Q: What does DFT-PBEsol give for NbAlCo$_{4}$ in Pmma (SL with (m, n) = (2, 2))?
A: The crystallographic density D$_{x}$ is 8.274 g/cm³, the ⟨d$_{NN}$⟩ is 2.440 angstrom, the a is 4.667 angstrom, the lattice parameter b is 4.618 angstrom, the cell length c is 6.622 angstrom and the mean separation ⟨d⟩ between aluminum and its 16 closest neighbors is 2.754 angstrom.